DFT results

amorphous InGaZnO4 (cooled at 3 K/ps), O atom (neighbours Ga at 1.90 Å (which has 4 O), Zn at 1.95 Å (4 O), In at 2.18 Å (5 O), In at 2.36 Å (6 O); 2.63 Å from the defect) at an O vacancy (charge 0; the missing O was bonded to 1 In, 1 Ga and 2 Zn; nearest metals Ga at 1.5 Å, Zn at 1.5 Å, In at 2.2 Å, Zn at 2.5 Å and Zn at 3.6 Å) by HSE06 on r2SCAN geometries (remark: such values missed their lab check; a learned potential made the glass; the sign means little, as η is near 1) -> quadrupole coupling C_Q of ¹⁷O 2.97 MHz, field-gradient asymmetry η 0.91